compound & symmetry & case & theory & remark & isotropic ²⁹Si hyperfine coupling a [MHz] & axial ²⁹Si hyperfine coupling b (A∥ = a + 2b) [MHz] \\
\hline
Si & - & substitutional Au dopant adjacent to a substitutional Sb dopant, charge +1, spin 1/2, about Cs symmetry, nucleus: Si with 3 Si at 2.31 to 2.40 Å and 1 Au at 2.41 Å, 4.02 Å from the atom with the most spin, mean of 2 alike & HSE06 hybrid DFT & the ground state is unsure; the isotropic part lacks core polarization & -10.5 & -6.65 \\
4H-SiC & P6₃mc, hexagonal & substitutional vanadium impurity at the Si site adjacent to interstitial H, 4H polytype, charge 0, spin 1, on the quasi-cubic site of Si, about Cs symmetry, nucleus: Si with 4 C at 1.85 to 1.93 Å, 2.76 Å from the atom with the most spin & HSE06 hybrid DFT & the isotropic part lacks core polarization & -19.7 & -0.84 \\
zinc-blende SiGe & - & substitutional Ta impurity at the Si site, an ordered alloy, charge -1, spin 1, about Td symmetry, nucleus: Si with 4 Ge at 2.40 Å, 6.8 Å from the atom with the most spin, mean of 12 alike & r2SCAN on HSE06 geometries & the isotropic part lacks core polarization & -1.06 & -0.05 \\
sinoite (Si₂N₂O) & - & substitutional vanadium impurity at the Si site, charge 0, spin 1/2, about C1 symmetry, nucleus: Si with 1 O at 1.62 Å and 3 N at 1.72 Å, 3.03 Å from the atom with the most spin, mean of 2 alike & r2SCAN on HSE06 geometries & the isotropic part lacks core polarization & -33.7 & -2.05 \\
β-Si₃N₄ & P6₃/m, hexagonal & substitutional Hf impurity at the Si site adjacent to a N monovacancy, charge -2, spin 1/2, on the N site with 3 Si at a mean 1.74 Å, about Cs symmetry, nucleus: Si with 4 N at 1.68 to 1.75 Å, 3.03 Å from the atom with the most spin, mean of 2 alike & DD-PBE0 on HSE06 geometries & the isotropic part lacks core polarization & -9.39 & -0.58 \\
α-quartz SiO2 & P3221 & C on O's site next to interstitial Li, charge 0, spin 1/2, about C1 symmetry, nucleus: Si with 3 O at 1.60 to 1.66 Å and 1 C at 1.86 Å, part of the defect, 1.86 Å from the atom with the most spin & PBEsol on HSE06 geometries & the isotropic part lacks core polarization & 37.5 & -1.15 \\
alpha-Al2O3 & R-3c & Si on Al's site next to a vacancy of Al, charge -1, spin 1/2, about C1 symmetry, nucleus: Si with 6 O at 1.75 to 1.88 Å, part of the defect, 7.92 Å from the atom with the most spin & DD-PBE0 on HSE06 geometries & the isotropic part lacks core polarization & 0.16 & -0.10 \\
AlN & - & substitutional Li impurity at the Al site adjacent to a substitutional Si impurity at the Al site, charge 0, spin 1/2, about C1 symmetry, nucleus: Si with 4 N at 1.71 to 1.80 Å, part of the defect, 3.78 Å from the atom with the most spin & HSE06 hybrid DFT & the isotropic part lacks core polarization & 1.02 & -0.25 \\